Computed values

A surface Co atom (bonded to 9 Co, and to O of the adsorbate; 0.1 Å above the adsorbate-free surface's top heavy atom; one of 3 alike) beside the adsorbed product of the step MoO2Cl2 → MoO2Cl* + Cl* on clean Co(0001) (θ = 1.19 nm⁻²) was studied in PBEsol ΔSCF on r2SCAN+rVV10 geometries (remark: its lab check passed, but had no case like this; its calibration, in a metal, may not carry over; the product may have lower forms; about the mean of a spin-split line), where its EB(Co 2p3/2) (EF = 0, calibrated to one experimental line) equals 778.17 eV.